Calculated properties

orthorhombic copper gallium germanide Cu12GaGe3 (#42) by DFT (PBEsol) (remark: doubtful) -> energy of mixing from Cu3Ge and Cu3Ga in the Pmmn structure 0.931 meV/atom